{"compound": "P-1 HfZrO4(001) on Fm-3m TaC(100)", "method": "r²SCAN+rVV10", "remark": "this method missed its lab check", "static permittivity of the film's bulk crystal along the normal": 15.5, "electronic permittivity of the film's bulk crystal along the normal": 4.53}
{"compound": "rhombohedral Al2O3 (11-23)/tetragonal Ba4Sb2O (001) junction", "method": "r²SCAN+rVV10", "work of separation [J/m²]": 1.32, "shortest distance across [Å]": 2.55, "interface dipole [eV]": 0.36}
{"compound": "Cmcm CaAg(010) on P-3m1 La2O3(01-11)", "method": "r²SCAN+rVV10", "shortest distance across [Å]": 2.27, "interface dipole [eV]": 1.11}
{"compound": "P63/mcm Sc5Si3(10-10) on Pbam PbZrO3(100)", "method": "r²SCAN+rVV10", "shortest distance across [Å]": 1.86, "interface dipole [eV]": -0.01}